formula  space group  functional  energy above the convex hull [meV atom⁻¹]  cohesive energy per atom [eV atom⁻¹]  mass per unit volume [g/cm3]  ΔEf with SOC [eV atom⁻¹]
Hf1 Np2 S6 Tl2  C2/m  r2SCAN+rVV10  51  5.17  6.89  -1.499